Calculated properties

| crystal | symmetry | theory | cell volume per atom [Å3/atom] |
|---|---|---|---|
| LaMg2InTe4 | R3m | r2SCAN+rVV10 | 35.7 |
| CF$_2$Nb$_2$Pb | #164 | r2SCAN+rVV10 | 15.4 |
| AgSbSe$_2$ | #15 | DFT-r2SCAN | 26.7 |
| Rb$_2$Te$_4$Zn$_3$ | #21 | DFT-HSE06 | 33.2 |
| BaCl$_4$Pb | #11 | r2SCAN+rVV10 | 27.3 |
| YCCl | C2/m | DFT-PBE | 22.1 |
| LaB2N | Cmmm | DFT-r2SCAN | 12.4 |
| Rh$_2$ScZn$_3$ | #164 | DFT-r2SCAN | 14.6 |